Simulation summary

| compound | system | theory | remark | transition level above valence band of 4H-SiC (+2/0) [eV] |
|---|---|---|---|---|
| a C vacancy near the interface of SiO2 on the polar faces of 4H-SiC (model 3) | 1.2 Å into the 4H-SiC from interface 1, the Si face, (0001), of 4H-SiC against SiO2, at a site bonded to 4 Si | TASK | one site in one model; the defect moves or rebonds away from this site; the same calculation in HSE06 missed its lab check | 1.00 |